{"formula": "Mn in the fcc-Cu Σ9(111)/(-1-15)[1-10] asymmetric tilt GB", "case": "A = 1.00 nm² per solute", "xc": "DFT (r2SCAN)", "remark": "this method missed its lab check", "solute segregation energy to the lowest-energy site from a substitutional site in bulk Cu (negative if bound) [eV]": -0.26}